{"compound": "CaMgAgEu", "space_group": "F-43m", "method": "PBEsol", "remark": "not the ground state", "magnetic moment [μB/atom]": 1.8}